First-principles data

crystal	space group	method	result	measured
Mn5Ge	P-3m1	r2SCAN	calculated density 6.473 g/cc; average nearest-neighbor distance 2.628 Å; lattice constant a 4.344 Å; c-axis lattice parameter 5.452 Å; mean distance between the Mn site and its first-shell neighbors 2.779 Å	-
Sc2Te4Ti	Cmmm	r2SCAN	calculated density 5.492 g/cc; average nearest-neighbor distance 2.885 Å; lattice constant a 8.347 Å; length of lattice vector b 11.51 Å; c-axis lattice parameter 4.080 Å; mean bond length between the Ti site and its 6 nearest neighbours 2.885 Å	-
AuGa	P21/m	PBEsol	calculated density 12.92 g/cc; average nearest-neighbor distance 2.579 Å; lattice constant a 3.591 Å; length of lattice vector b 3.670 Å; c-axis lattice parameter 5.206 Å; lattice angle β of the conventional cell 92.39 degrees	-
Ta2Ti	I4/mmm	PBEsol	calculated density 13.15 g/cc; average nearest-neighbor distance 2.805 Å; lattice constant a 3.288 Å; c-axis lattice parameter 9.577 Å; mean bond length between the Ti site and its 8 nearest neighbours 2.835 Å	-
sodium gallate	I-42d	HSE06	calculated density 3.962 g/cc; average nearest-neighbor distance 1.971 Å; lattice constant a 5.138 Å; c-axis lattice parameter 7.919 Å; mean bond length between the Na site and its 4 nearest neighbours 2.336 Å	NaGaO2 (β-NaFeO2 type, Pna21): density 3.91 g/cm³
Si4Ta2TiV	Pmm2	r2SCAN	calculated density 7.990 g/cc; average nearest-neighbor distance 2.603 Å; lattice constant a 3.036 Å; length of lattice vector b 8.090 Å; mean bond length between the V site and its 12 nearest neighbours 2.750 Å	-
Ge2HgPdY	I-4m2	r2SCAN	calculated density 9.110 g/cc; average nearest-neighbor distance 2.655 Å; lattice constant a 4.226 Å; c-axis lattice parameter 11.05 Å; mean bond length between the Hg site and its 4 nearest neighbours 2.627 Å	-
BiSbTe3	Pmn21	r2SCAN+D3(BJ)	calculated density 6.879 g/cc; average nearest-neighbor distance 2.915 Å; lattice constant a 4.292 Å; length of lattice vector b 13.13 Å; c-axis lattice parameter 12.22 Å; mean distance between the Te site and its first-shell neighbors 2.988 Å	-